First-principles data

Q: What does r2SCAN meta-GGA give for orthorhombic AgBi3O6 [Cmc2_1, orthorhombic]?
A: The mean Bader basin volume (Ag) is 17.2 Å³, the mean Bader basin volume (Bi) is 17.0 Å³ and the mean Bader basin volume (O) is 13.5 Å³.

Q: What does r2SCAN meta-GGA give for rhombohedral In8GaSn6 [R-3, rhombohedral]?
A: The mean Bader basin volume (In) is 27.0 Å³, the mean Bader basin volume (Ga) is 19.6 Å³ and the mean Bader basin volume (Sn) is 29.6 Å³.

Task: estimate the r²SCAN+rVV10 result for monoclinic In2S3 (indium(III) sulfide) [Cm, monoclinic].
Answer: mean Bader basin volume (In) 15.9 Å³ and mean Bader basin volume (S) 27.3 Å³

Task: estimate the r2SCAN meta-GGA result for La3Pd6Zn2 [Im-3m].
Answer: mean Bader basin volume (La) 25.1 Å³, mean Bader basin volume (Pd) 19.4 Å³ and mean Bader basin volume (Zn) 16.8 Å³

Q: What does r2SCAN meta-GGA give for monoclinic YMgCu [C2/m, monoclinic]?
A: The mean Bader basin volume (Y) is 18.9 Å³, the mean Bader basin volume (Mg) is 13.2 Å³ and the mean Bader basin volume (Cu) is 32.3 Å³.

Q: What does r²SCAN+rVV10 give for In2Te5(I) [Cc]?
A: The mean Bader basin volume (In) is 22.8 Å³ and the mean Bader basin volume (Te) is 40.0 Å³.

Task: estimate the r²SCAN+rVV10 result for monoclinic La4IrPS2 [P2/m, monoclinic].
Answer: mean Bader basin volume (La) 22.1 Å³, mean Bader basin volume (Ir) 32.8 Å³, mean Bader basin volume (P) 31.2 Å³ and mean Bader basin volume (S) 29.6 Å³

Q: What does r²SCAN+U give for CuMnFeO4 [P4122]?
A: The mean Bader basin volume (Cu) is 12.4 Å³, the mean Bader basin volume (Mn) is 6.9 Å³, the mean Bader basin volume (Fe) is 7.7 Å³ and the mean Bader basin volume (O) is 11.6 Å³.

Task: estimate the r²SCAN+U result for monoclinic Cr2P5O16 [P2/c, monoclinic].
Answer: mean Bader basin volume (Cr) 7.1 Å³, mean Bader basin volume (P) 2.8 Å³ and mean Bader basin volume (O) 15.7 Å³

Q: What does r²SCAN+U give for rhombohedral Sr3Ni2O6 [R-3c, rhombohedral]?
A: The mean Bader basin volume (Sr) is 15.6 Å³, the mean Bader basin volume (Ni) is 8.6 Å³ and the mean Bader basin volume (O) is 12.7 Å³.

Q: What does r²SCAN+rVV10 give for CsCmSiS4 [Pnma]?
A: The mean Bader basin volume (Cs) is 37.9 Å³, the mean Bader basin volume (Cm) is 19.5 Å³, the mean Bader basin volume (Si) is 5.3 Å³ and the mean Bader basin volume (S) is 31.1 Å³.

Q: What does r2SCAN meta-GGA give for orthorhombic Nb6Mo5Ir [Immm, orthorhombic]?
A: The mean Bader basin volume (Nb) is 14.5 Å³, the mean Bader basin volume (Mo) is 17.9 Å³ and the mean Bader basin volume (Ir) is 22.1 Å³.

Q: What does r2SCAN meta-GGA give for triclinic PdPt4Sb [P-1, triclinic]?
A: The mean Bader basin volume (Pd) is 14.4 Å³, the mean Bader basin volume (Pt) is 16.9 Å³ and the mean Bader basin volume (Sb) is 15.1 Å³.

Task: estimate the r2SCAN meta-GGA result for rhombohedral KNa2SbF6 [R3, rhombohedral].
Answer: mean Bader basin volume (K) 19.8 Å³, mean Bader basin volume (Na) 8.3 Å³, mean Bader basin volume (Sb) 19.5 Å³ and mean Bader basin volume (F) 16.2 Å³

Q: What does r2SCAN meta-GGA give for triclinic NaLiCO3 (lithium sodium carbonate) [P1, triclinic]?
A: The mean Bader basin volume (Na) is 8.4 Å³, the mean Bader basin volume (Li) is 3.1 Å³, the mean Bader basin volume (C) is 3.1 Å³ and the mean Bader basin volume (O) is 16.5 Å³.

Task: estimate the r2SCAN meta-GGA result for monoclinic Sc8Fe2Pt [C2/m, monoclinic].
Answer: mean Bader basin volume (Sc) 14.6 Å³, mean Bader basin volume (Fe) 34.5 Å³ and mean Bader basin volume (Pt) 41.3 Å³